First-principles data

AgScCl4 in C2/m | r2SCAN+rVV10 | electron mass (along b) 0.67 m_e | electron mass (along a) 28 m_e
RbHoMgBr6 in P-31c | r2SCAN+rVV10 | electron mass (in the ab plane) 1.6 m_e | electron mass (along c) 11 m_e